Simulation summary

compound, system, functional, remark, result
substitutional N at the O site in a-InGaZnO with In:Ga:Zn = 2:1:2, "at an O site originally bonded to Zn at 1.96 Å, In at 2.10 Å, In at 2.18 Å, In at 2.33 Å, Fermi level at the conduction band minimum, against ½N2 and ½O2", HSE06, "a learned potential made the glass; not checked against measurements, and a related check on crystals missed; one site in one model; may include the glass's own relaxation", formation energy (charge -1) 4.23 eV
the reaction cyclo[C(CH2CH3)(SiI)CHCHCHCH]* → cyclo[C(CH2CH3)(Si)CHCHCHCH]* + I* on Ru/Si-terminated CsCl-type RuSi(110), -, RPBE//rev-vdW-DF2, "close to its periodic image, so may depend on the cell's size; DFT didn't follow the whole path", activation barrier from the adsorbed reactant 0.49 eV
amorphous SiO2 surface with an OH density of 4.1 nm⁻², "reaction O-H* + RuO4 → O-RuO3(OH)* at a full inhibitor layer of trimethoxy(phenyl)silane (bound by SiPh(OMe)3 + H* → SiC8H11O2* + CH4O; 2.1 per nm²), 1.45 nm² cell, gas at 10 Pa", transition-state theory on r²SCAN+rVV10, "not checked against measurements; one patch of a glass that a learned potential made; the product can fall back, so it assumes a further step that takes 1 s; the slab has a lower form; with estimated vibrations", "log10 of the net rate per site in s⁻¹, ignoring competing reactions (150 °C) -20.7; log10 of the net rate per site in s⁻¹, ignoring competing reactions (250 °C) -19.1; log10 of the net rate per site in s⁻¹, ignoring competing reactions (350 °C) -18.0"
isolated neutral Si–Mn atom pair, "lowest electronic state found, head-on collision, by centre-of-mass energy", scalar-relativistic Hartree-Fock, not checked against measurements, distance of closest approach (at 1 eV) 1.969 Å; distance of closest approach (at 3 eV) 1.809 Å; distance of closest approach (at 10 eV) 1.518 Å; distance of closest approach (at 30 eV) 1.193 Å; distance of closest approach (at 100 eV) 0.911 Å; distance of closest approach (at 300 eV) 0.680 Å